formula; symmetry; method; refractive index at 589 nm for light polarized at 50° to a; refractive index n at 36° from [010] (λ = 589 nm); refractive index at 33° from [001] at a wavelength of 589 nm
C21H28N2O6; P1, triclinic; r2SCAN+rVV10 shifted to the HSE06 gap; 1.61; 1.71; 1.93